Calculated properties

Mn2InTaO6 [R3, No. 146], at 300 K
functional: r²SCAN+U
κ_lat: 5.4 W m-1 K-1
phonon thermal conductivity of the isotopically pure crystal: 5.4 W m-1 K-1
lattice thermal conductivity at a crystallite size of 100 nm: 3.3 W m-1 K-1
phonon thermal diffusivity Dph: 1.9 mm²/s
isochoric volumetric heat capacity: 2.78 MJ/(m³ K)
heat-capacity-weighted mean anharmonic linewidth relative to frequency (%): 3.0

KAu(NO3)4 [P2_1/c, No. 14]
functional: r2SCAN
ΔHf: -0.47 eV/atom

hafnium triselenide [P2_1/m, No. 11], conduction electrons
functional: r²SCAN + SOC
remark: The undoped crystal's own electrons and holes change the coefficient by 10 μV/K or more up to 10¹⁹ per cm³ at 600 K and up to 10²⁰ at 900 K, and the second set's often at heavier doping and lower temperature too. Those values hang on the gap, and on giving electrons and holes the same relaxation time. r2SCAN usually makes a gap too narrow. HSE06 gives these bands a gap of 0.79 eV
thermopower at 900 K for a doping level of 1e+18 cm⁻³: -218 μV/K
thermopower at 900 K for a doping level of 1e+19 cm⁻³: -279 μV/K
thermopower at 900 K for a doping level of 1e+20 cm⁻³: -299 μV/K
thermopower at 900 K for a doping level of 1e+21 cm⁻³: -130 μV/K

AgAuF6 [R-3, No. 148]
functional: r²SCAN + SOC
remark: The undoped crystal's own electrons and holes change the coefficient by 10 μV/K or more up to 10¹⁸ per cm³ at 600 K and up to 10¹⁹ at 900 K, and the second set's often at heavier doping and lower temperature too. Those values hang on the gap, and on giving electrons and holes the same relaxation time. r2SCAN usually makes a gap too narrow. HSE06 gives these bands a gap of 1.39 eV
undoped a-axis Seebeck coefficient at 600 K: 213 μV/K
undoped a-axis Seebeck coefficient at 900 K: 105 μV/K
thermopower S (undoped, c direction, 600 K): 73 μV/K
thermopower S (undoped, c direction, 900 K): 24 μV/K